Simulation summary

Al8Ca3Na2Te16 (P222, orthorhombic) by r²SCAN -> crystal density 4.42 g/cm³, cohesive energy per atom 3.44 eV atom⁻¹